Within r2SCAN, La8AuSn2 in C2/m is found to have a La–Au nearest-neighbor distance of 3.12 Å and a La–Sn nearest-neighbor distance of 3.31 Å.
Ba2CmRuO6 in Fm-3m was studied in r2SCAN, where its valence band effective density of states N_v at 300 K equals 5.2e+19 cm^-3, its ΔE to next VB (same spin) equals 0.00 eV and its energy distance to the opposite-spin VBM equals 0.36 eV.
CsCeS2Cl in P21/m was studied in r2SCAN+rVV10, where its VB1–VB2 splitting equals 0.04 eV.
VAl14 in P42/mnm was studied in r2SCAN, where its resistivity–mean free path product along the worst axis equals 18.7 ×10⁻¹⁶ Ω m².
AgCuCrF6 in C2/c was studied in HSE06, where its calculated band-gap energy equals 3.23 eV.
Within r2SCAN, BaNi6P2 in P4/mmm is found to have a DOS at E_F of 0.90 per eV per atom.
Within r2SCAN+rVV10, CuInSb2Se5 in Cmc21 is found to have an atomic volume of 24.9 Å^3/atom.
C3H15Cl3MnNO3P in P21 was studied in r2SCAN+rVV10, where its formation enthalpy equals -0.76 eV/atom.
La2Pt4GaSb3 in P-4m2 was studied in r2SCAN, where its La-5d N(E_F) per eV per La atom equals 0.49, its La-4f N(E_F) per eV per La atom equals 0.11, its Pt-5d N(E_F) per eV per Pt atom equals 0.22, its Ga-4s N(E_F) per eV per Ga atom equals 0.11, its Ga-4p N(E_F) per eV per Ga atom equals 0.29 and its Sb-5s N(E_F) per eV per Sb atom equals 0.042.
SmO(OH) in P21/m was studied in r2SCAN, where its density-of-states mass of conduction electrons equals 0.48 m₀, its electron effective density of states (Nc) at 300 K equals 8.4e+18 cm^-3, its E_CB2 − E_CB1 equals 0.50 eV, its m_h* equals 2.0 m₀, its DOS effective mass m*_DOS (holes) equals 2.2 m₀ and its valence band effective density of states N_v at 300 K equals 8.4e+19 cm^-3.
BaAuSb2 in Cmcm was studied in r2SCAN+rVV10, where its interband part of Im ε(ω) at a photon energy of 0.5 eV equals 22, its interband part of Im ε(ω) at a photon energy of 0.75 eV equals 10, its interband part of Im ε(ω) at a photon energy of 1 eV equals 11, its interband part of Im ε(ω) at a photon energy of 1.25 eV equals 10, its interband part of Im ε(ω) at a photon energy of 1.5 eV equals 8.9 and its interband part of Im ε(ω) at a photon energy of 2 eV equals 11.
Within r2SCAN, EuPdCd in Pnma is found to have an interband part of Im ε(ω) at a photon energy of 3 eV of 9.1 and an interband part of Im ε(ω) at a photon energy of 5 eV of 4.1.
Within r2SCAN, NaAg2US4 in I-4m2 is found to have an average Bader charge of Na of 0.85 e, an average Bader charge of Ag of 0.51 e, an average Bader charge of U of 2.16 e and an average Bader charge of S of -1.01 e.
SiSeS in Cmmm was studied in r2SCAN+rVV10, where its energy above the convex hull equals 16 meV per atom, its E_coh per atom equals 4.14 eV/atom and its density ρ equals 3.11 g/cm^3. Measurements on SiSeS (phase not stated) find a density of 2.63 g/cm³ (orthorhombic, shock-synthesised).
argyrodite Li6O(PO4)Br was studied in r2SCAN + SOC, where its VB split-off energy equals 0.12 eV, its valence-band spin splitting equals 0.00 meV and its spin splitting of the conduction band equals 0.00 meV.
MgS in F-43m was studied in r2SCAN, where its electron effective mass m* equals 0.29 m₀.
Li3LuAs2 in P-3m1 was studied in r2SCAN shifted to the HSE06 gap, where its long-wavelength limit of the optical refractive index n_∞ equals 3.20, its high-frequency dielectric constant equals 10.2, its real refractive index (589 nm) equals 4.17, its birefringence Δn at long wavelengths equals 0.021, its double refraction for 589 nm light equals 0.237 and its photon energy at which the direct absorption coefficient reaches 1 μm⁻¹ equals 1.96 eV.
Within r2SCAN+rVV10, CaHf4Se8 in R-3m is found to have a shear modulus of elasticity of 31.7 GPa, a Young's modulus E of 76.6 GPa, a Poisson's ratio of 0.21, a density ρ of 6.98 g/cm^3, a K of 39.5 GPa and a universal anisotropy of 1.4.
AuPbSb in P63mc was studied in r2SCAN+rVV10, where its Au–Sb nearest-neighbor distance equals 2.73 Å and its Au–Pb nearest-neighbor distance equals 3.05 Å.
Ba2GaBiO in P21/m was studied in r2SCAN+rVV10 shifted to the HSE06 gap, where its long-wavelength limit of the optical refractive index n_∞ equals 3.36, its high-frequency dielectric constant equals 11.3, its real refractive index (589 nm) equals 3.70, its birefringence Δn at long wavelengths equals 0.754, its double refraction for 589 nm light equals 1.527 and its photon energy at which the direct absorption coefficient reaches 1 μm⁻¹ equals 0.64 eV.
ScPd8Te2 in Immm was studied in r2SCAN, where its CIE L* equals 77, its CIELAB a* equals 2, its b* equals 0.00 and its C*_ab equals 2.
SrPdAu in Imma was studied in r2SCAN, where its free-carrier plasma frequency equals 3.82 eV, its v_F,rms equals 7.15 ×10⁵ m/s, its ρ_0λ product equals 25.1 ×10⁻¹⁶ Ω m², its plasma frequency along the direction where it is lowest equals 3.47 eV, its maximum plasma energy ħω_p equals 4.28 eV and its ρλ product along the best axis equals 21.8 ×10⁻¹⁶ Ω m².
CeAm2P3 in Immm was studied in r2SCAN+rVV10, where its density of states at the Fermi energy including spin-orbit interaction equals 1.78 per eV per atom.
Within r2SCAN, Sc3Zn2Al in P4/mmm is found to have an average Bader charge of Sc of 1.39 e, an average Bader charge of Zn of -1.41 e and an average Bader charge of Al of -1.36 e.